Simulation summary

Sr2Rh7P6 (space group P-42_1m) by r2SCAN+rVV10 => density 7.15 g/cm^3, E_hull (compound itself excluded from the hull) 8 meV atom⁻¹, E_coh per atom 5.39 eV/atom, DOS at the Fermi level 0.46 per eV per atom
ZrCu5 (space group F-43m) by DFT-r2SCAN => density 8.55 g/cm^3, E_hull (compound itself excluded from the hull) 1 meV atom⁻¹, E_coh per atom 4.33 eV/atom, DOS at the Fermi level 0.63 per eV per atom
Rb2LaCl5 (space group Pnma) by DFT-r2SCAN => density 3.28 g/cm^3, E_hull (compound itself excluded from the hull) -33 meV atom⁻¹, E_coh per atom 4.05 eV/atom
gamma-yttrium disilicate by DFT-r2SCAN => density 4.05 g/cm^3, E_hull (compound itself excluded from the hull) -22 meV atom⁻¹, E_coh per atom 6.91 eV/atom; vs experimental value: density = 4.04 g/cm³ (γ, theoretical (X-ray) density)
MgRu2Si2 (space group I4/mmm) by DFT-r2SCAN => density 5.99 g/cm^3, E_hull (compound itself excluded from the hull) 33 meV atom⁻¹, E_coh per atom 5.27 eV/atom, DOS at the Fermi level 0.19 per eV per atom
sphalerite zinc telluride by r2SCAN+rVV10 => density 5.70 g/cm^3, E_hull (compound itself excluded from the hull) -363 meV atom⁻¹, E_coh per atom 2.63 eV/atom; vs experimental value: density = 5.668 g/cm³ (sphalerite), cohesive energy = 109 kcal/mol (ZnS type, atomization enthalpy at 298 K, thermochemical cycle)
Sr2NiSi (space group R3m) by DFT-r2SCAN => density 3.57 g/cm^3, E_hull (compound itself excluded from the hull) 50 meV atom⁻¹, E_coh per atom 3.60 eV/atom, DOS at the Fermi level 0.94 per eV per atom
AgPtPS2 (space group Cmc2_1) by rev-vdW-DF2 => density 7.18 g/cm^3, E_hull (compound itself excluded from the hull) 6 meV atom⁻¹
Bi2GeTe4 (space group R3m) by r2SCAN+rVV10 => density 7.28 g/cm^3, E_hull (compound itself excluded from the hull) 33 meV atom⁻¹, E_coh per atom 2.92 eV/atom; vs experimental value: Bi2GeTe4 (trigonal, R-3m): density = 7.512 g/cm³ (calculated from X-ray cell)
KErTe2 (space group R-3m) by r2SCAN+rVV10 => density 5.60 g/cm^3, E_hull (compound itself excluded from the hull) -156 meV atom⁻¹
Cd3ZnS4 (space group P-43m) by DFT-r2SCAN => density 4.63 g/cm^3, E_hull (compound itself excluded from the hull) 13 meV atom⁻¹, E_coh per atom 2.90 eV/atom
Ca2ScPt7As3 (space group I-4m2) by DFT-r2SCAN => density 11.99 g/cm^3, E_hull (compound itself excluded from the hull) -16 meV atom⁻¹, E_coh per atom 5.36 eV/atom, DOS at the Fermi level 0.30 per eV per atom
La2SnSe (space group R-3m) by DFT-HSE06 => density 6.14 g/cm^3, E_hull (compound itself excluded from the hull) 49 meV atom⁻¹
Hf3Sn (space group Cmcm) by DFT-r2SCAN => density 12.66 g/cm^3, E_coh per atom 5.84 eV/atom, DOS at the Fermi level 0.615 per eV per atom
Y3ZnN (space group Pnma) by DFT-r2SCAN => density 5.41 g/cm^3, E_hull (compound itself excluded from the hull) -30 meV atom⁻¹, E_coh per atom 4.70 eV/atom, DOS at the Fermi level 0.10 per eV per atom
Cu4O(PO4)2 (space group Pnma) by r2SCAN+U => density 4.48 g/cm^3, E_hull (compound itself excluded from the hull) 3 meV atom⁻¹
NaLaSe4 (space group P4/nbm) by r2SCAN+rVV10 => density 5.16 g/cm^3, E_hull (compound itself excluded from the hull) 14 meV atom⁻¹, E_coh per atom 4.04 eV/atom
CrGeS3 (space group R-3) by r2SCAN+rVV10 => density 3.79 g/cm^3, E_hull (compound itself excluded from the hull) 30 meV atom⁻¹, E_coh per atom 4.07 eV/atom
CoZnGa2 (space group P42/mnm) by DFT-r2SCAN => density 7.27 g/cm^3, E_hull (compound itself excluded from the hull) -4 meV atom⁻¹, E_coh per atom 3.14 eV/atom, DOS at the Fermi level 0.22 per eV per atom
AgZn2AlSe4 (space group I-4) by r2SCAN+rVV10 => density 5.17 g/cm^3, E_hull (compound itself excluded from the hull) 20 meV atom⁻¹, E_coh per atom 3.38 eV/atom
ZnSb2F8 (space group P2_1/c) by optB86b-vdW => density 4.82 g/cm^3, E_hull (compound itself excluded from the hull) 29 meV atom⁻¹
Ca7Bi3O2 (space group Cmmm) by r2SCAN+rVV10 => density 5.30 g/cm^3, E_hull (compound itself excluded from the hull) 114 meV atom⁻¹, E_coh per atom 4.10 eV/atom, DOS at the Fermi level 0.32 per eV per atom
alpha-copper(II) orthovanadate by r2SCAN+U => density 4.50 g/cm^3, E_hull (compound itself excluded from the hull) 6 meV atom⁻¹; vs experimental value: density = 4.5 g/cm³ (mcbirneyite, calculated from X-ray cell)
Ag2In2GeS6 (space group Cc) by r2SCAN+rVV10 => density 4.67 g/cm^3, E_hull (compound itself excluded from the hull) -1 meV atom⁻¹, E_coh per atom 3.63 eV/atom; vs experimental value: density = 4.653 g/cm³ (monoclinic, calculated from X-ray cell)